compound & case & functional & remark & net reaction energy per atom removed [eV] \\
\hline
α-AlF3 (01-12) surface with one additional AlF3 unit on it & reaction Al* + 3 F* + 2 SiBr4(g) → AlFBr2(g) + 2 SiFBr3(g) at the added Al atom (originally bonded to 5 F), A = 1.92 nm² per surface cell & ωB97M-V//r2SCAN+rVV10 & r2SCAN+rVV10 missed its lab check on which materials etch & 2.68 \\
fluorinated m-HfO2(-111) with 18.3 F/nm² & reaction Hf* + 4 F* + 3 NH3(g) → Hf vacancy + HfF(NH2)3(g) + 3 HF(g) at a top Hf atom (originally bonded to already come out onto the surface, 6.3 Å from its site, and has 6 F), on a reconstructed surface, cell area 1.31 nm² & r2SCAN+rVV10 & this method missed its lab check on which materials etch; the surface has many rebuilt forms, and lower ones may exist; the surface is metastable, as it has a lower form & 6.53 \\
fluorinated β-Ga2O3(010), with 11.6 F per nm² & reaction Ga* + 3 F* + 3 C2H6(g) → Ga vacancy + Ga(C2H5)3(g) + 3 HF(g) at a top Ga atom (originally bonded to 3 F and 2 O), 1.37 nm² cell & RPBE//r2SCAN+rVV10 & r2SCAN+rVV10 missed its lab check on which materials etch; the surface is metastable, as it has a lower form & 5.37 \\
fluorine-passivated α-Al2O3(0001) with 10.2 fluorine atoms per nm² & reaction Al* + 3 F* + 2 HNMe2(g) → Al vacancy + AlF(NMe2)2(g) + 2 HF(g) at a top Al atom (originally bonded to 3 F and 3 O), on a reconstructed surface, cell area 1.37 nm² & r2SCAN+rVV10 & this method missed its lab check on which materials etch; the starting site has a lower form; the surface has many rebuilt forms, and lower ones may exist & 6.74 \\